DFT results

formula	space group	case	method	remark	net magnetization [Bohr magnetons per atom]
Fe3GaAl2	No. 123	-	HISS	-	0.89
Np2Se5	No. 137	-	TASK	doubtful: the k-mesh, or the interpolation on it, may be too coarse	0.99
MnGeO3 (001)	No. 15	5.2 Å thick film	EV93	not the ground state	1.00
NdP5 (001)	No. 11	10.4 Å thick film	PBEsol+SOC	-	0.51
Ba2UCoO6	No. 225	-	PBEsol+SOC	-	0.30
Ba2CaFeO6 (110)	No. 225	8.7 Å thick film	LDA	-	0.38
Co2NiIr2Al5	No. 8	-	HSE06	-	0.24
IrCo2Ni	-	(11-20) film, about 8 Å thick, with Ru for the outermost Co	PBEsol	-	0.94
Fe2CoNi	Pmmm	(110) surface, 6.1 Å film	r2SCAN	-	2.04
HfNbMn2	P4/mmm	(110) surface, 6.5 Å film	LDA	-	0.52
FePt2	-	slab model of the (10-10) surface, thickness of about 15 Å, with substitution of the outermost Fe by Mn	r2SCAN	-	1.42
Gd2Si2O7	P21/c	(010) surface, 5.5 Å film	r2SCAN	-	1.27
MnPt2Se6	No. 12	isolated sheet, 1 monolayer	HSEsol	-	0.33
FeCo6Pd (11-20)	No. 156	3.8 Å thick film	r2SCAN	-	1.92
Rh4Co	No. 87	-	EV93	-	0.53
La2FeGe4 (110)	No. 38	7.6 Å thick film	r2SCAN	-	0.37